Calculated properties

- tetragonal Nb5Mo3 (P4/mmm), neutral niobium monovacancy (site 2 of 3), 32-atom cell, Nb-rich: DFT-r2SCAN formation energy 4.00 eV
- triclinic Ga7N2P3As2 (P1), neutral gallium monovacancy (site 6 of 7), 28-atom cell, from the pure elements: MACE-MPA-0 (machine-learned potential) formation energy 2.89 eV